Computed values

tetragonal FeRh3Al2 (space group P4/mmm), -3% uniaxial strain parallel to [100] by HISS -> average volume per atom 13.0 Å³ per atom
tetragonal Sr2ZrO3F2 (space group P4/nmm) by HLE17 -> theoretical lowest direct bandgap 4.851 eV
trigonal CuAlSe2 (space group P3m1) by DFT (LDA) -> theoretical bandgap 0.00 eV [experimental value: CuAlSe2 (chalcopyrite, I-42d): band gap = 2.7 eV (direct)]
cubic K2SnH6 (space group Fm-3m) by mBEEF -> theoretical bandgap 1.99 eV
rhombohedral MgCdZn3S5 (space group R3m), (0001)-plane biaxial strain: +1% by PET-OMat-S (machine-learned potential) -> average volume per atom 22.2 Å³ per atom
tetragonal Si2CGe (space group P-4m2), -1.5% uniaxial strain parallel to [100] by DFT-PBEsol -> average volume per atom 14.9 Å³ per atom
tetragonal ZrTi2TaGe2 (space group P4mm) by DFT (r2SCAN) -> electron-phonon resistivity at 300 K 32.4 uOhm cm
SrCaBr2 (space group R-3m) by hybrid DFT (HSE06) -> E_f -1.54 eV/atom
tetragonal CaAgInSi2 (space group I-4m2) by HISS (remark: doubtful) -> density of states N(E) averaged over approximately E_F ± 0.2 eV 0.175 states/eV per atom
TiIrCoAl (space group F-43m), at 16 GPa by DFT (r2SCAN) -> magnetization M 0.25 μB/atom
In4Sb3P (space group Cm) by DFT (r2SCAN) -> density 5.431 g cm⁻³, nearest-neighbor distance averaged over all atoms 2.706 Å, unit cell dimension a 16.77 Å, b-axis length 4.511 Å, cell length c 7.809 Å, lattice angle β of the conventional cell 117.7 °
tetragonal CaTaIr2Al (space group I-4m2) by DFT (LDA) -> density of states N(E) averaged over approximately E_F ± 0.2 eV 0.666 states/eV per atom